First-principles data

HISS run on Cs2CeCl6 (Fm-3m) finished: calculated smallest direct gap = 4.048 eV
hybrid DFT (HSE06) run on NaBTiO4 (I-4), (100) face, 12.3 Å film finished: calculated smallest direct gap = 2.387 eV